Computed values

* hexagonal TmPt3Ga2 (P6_3/mmc): r²SCAN modulus of elasticity in shear 63 GPa, E-modulus 168 GPa
* hexagonal Rb2Se2 (P-62m): r2SCAN+rVV10 modulus of elasticity in shear 8 GPa, E-modulus 20 GPa
* monoclinic AgSi31B16P16 (C2): r²SCAN modulus of elasticity in shear 84 GPa, E-modulus 206 GPa
* double perovskite Ca2MgIrO6: r²SCAN modulus of elasticity in shear 78 GPa, E-modulus 200 GPa
* orthorhombic NaNd(CO3)2 (Pmc2_1): r²SCAN modulus of elasticity in shear 37 GPa, E-modulus 96 GPa
* monoclinic Li2NiSnO4 (P2/m): r2SCAN+U modulus of elasticity in shear 66 GPa, E-modulus 167 GPa
* tetragonal TlCu2S2 (I4/mmm): r²SCAN modulus of elasticity in shear 19 GPa, E-modulus 51 GPa
* fluorite-type AuGa2: r²SCAN modulus of elasticity in shear 19 GPa, E-modulus 53 GPa